Hf3Ni5 (Cmcm) / DFT (r2SCAN) / E_form: -0.5 eV atom⁻¹
C12H15Cl2O4P (P21) / r²SCAN+rVV10 / E_form: -0.4 eV atom⁻¹
BaYZn4 (P6/mmm) / DFT (r2SCAN) / E_form: -0.4 eV atom⁻¹
NbRuB (Pmma) / DFT (r2SCAN) / E_form: -0.6 eV atom⁻¹
Zr4AuZnC2 (P-6m2) / DFT (r2SCAN) / E_form: -0.7 eV atom⁻¹
Sr2Mg6IrPt (Fm-3m) / DFT (r2SCAN) / E_form: -0.3 eV atom⁻¹
Mg2Pd6H (Fm-3m) / DFT (r2SCAN) / E_form: -0.5 eV atom⁻¹
C14H8Br2 (P21) / r²SCAN+rVV10 / E_form: 0.0 eV atom⁻¹